DFT results

formula & case & method & remark & log10 of the uptake rate ratio of Cu(111) to HfO₂ at 150 °C & log10 of the uptake rate ratio of Cu(111) to HfO₂ at 250 °C & log10 of the uptake rate ratio of Cu(111) to HfO₂ at 350 °C \\
\hline
pair of bare Cu(111) and, as its reference, amorphous HfO₂ with 6.7 OH/nm² & initial uptake of HfCl4 after the inhibitor butylphosphonic acid (100 Pa; a layer with a one-molecule gap in each cell wherever it stays), precursor partial pressure 10 Pa & transition-state theory on rev-vdW-DF2//r²SCAN+rVV10 (no better than guessing on published processes) & this method missed its lab check on sticking probabilities; first steps on ideal surfaces, not a film's selectivity; one patch of a glass that a learned potential made; this approach missed its lab check on selectivity; uptake on Cu(111) is rough; uptake on HfO2 may be too high & -13.9 & -12.1 & -10.9 \\